We ran HSE06 on r2SCAN geometries on the P63mc phase of AlN incorporating 1.3×10²¹ Y atoms per cm³ in place of 2.78% of its Al atoms (neutral dopants arranged periodically, fixed undoped r2SCAN cell, without spin-orbit interaction) (remark: not checked against measurements) and found that its dopant scattering potential for electrons (rms matrix element times cell volume, between states 0.63 Å⁻¹ apart and 0.80 eV from the band edge) is 130 eV Å³. When arsenic-doped InP (F-43m) with a dopant concentration of 6.1×10²⁰ atoms/cm³ (3.12% of the phosphorus replaced) (ordered neutral dopants, r2SCAN+rVV10 lattice parameters of the pristine host, spin-orbit coupling neglected) is calculated with LAK on r2SCAN geometries (remark: not checked against measurements), the dopant scattering potential for electrons (rms matrix element times cell volume, between states 0.93 Å⁻¹ apart and 0.90 eV from the band edge) is 14 eV Å³. When antimony-doped diamond (Fd-3m, 3.12% of C sites substituted, 5.5×10²¹ cm⁻³) (neutral dopants arranged periodically, fixed undoped r2SCAN cell, without spin-orbit interaction) is calculated with HSE06 on r2SCAN geometries (remark: not checked against measurements), the dopant scattering potential for electrons (rms matrix element times cell volume, between states 1.25 Å⁻¹ apart and 0.34 eV from the band edge) is 20 eV Å³. When InSb (F-43m) with Sn on 3.12% of the In sites (4.5×10²⁰ cm⁻³) (periodic array of neutral dopants, at the undoped r2SCAN+rVV10 lattice, no spin-orbit coupling) is calculated with TASK on r2SCAN geometries (remark: not checked against measurements), the dopant scattering potential for electrons (rms matrix element times cell volume, between states 0.83 Å⁻¹ apart and 0.74 eV from the band edge) is 220 eV Å³. When rutile GeO₂ (P42/mnm) with Ti at 6.25% of the Ge positions and a dopant density of 2.2 × 10²¹ /cm³ (neutral dopants arranged periodically, fixed undoped r2SCAN cell, without spin-orbit interaction) is calculated with r²SCAN (remark: not checked against measurements), the dopant scattering potential for electrons (rms matrix element times cell volume, between states 0.90 Å⁻¹ apart and 1.89 eV from the band edge) is 40 eV Å³. When aluminum-doped GaAs (F-43m) with a dopant concentration of 6.9×10²⁰ atoms/cm³ (3.12% of the gallium replaced) (neutral dopants arranged periodically, fixed undoped r2SCAN cell, without spin-orbit interaction) is calculated with HSE06 on r2SCAN geometries (remark: not checked against measurements), the dopant scattering potential for electrons (rms matrix element times cell volume, between states 0.96 Å⁻¹ apart and 0.42 eV from the band edge) is 26 eV Å³. When GaN (P63mc) with Ti on 2.78% of the Ga sites (1.2×10²¹ cm⁻³) (periodic array of neutral dopants, at the undoped r2SCAN lattice, site symmetry m, no spin-orbit coupling) is calculated with HSE06 on r2SCAN geometries (remark: not checked against measurements; another form is close in energy, and other methods may prefer it), the dopant scattering potential for electrons (rms matrix element times cell volume, between states 0.61 Å⁻¹ apart and 1.21 eV from the band edge) is 32 eV Å³. When sulfur-doped c-BN (F-43m) (S on 6.25% of N sites, 5.3×10²¹ S atoms per cm³) (neutral dopants arranged periodically, fixed undoped r2SCAN cell, without spin-orbit interaction) is calculated with r²SCAN (remark: not checked against measurements), the dopant scattering potential for electrons (rms matrix element times cell volume, between states 1.74 Å⁻¹ apart and 0.00 eV from the band edge) is 13 eV Å³.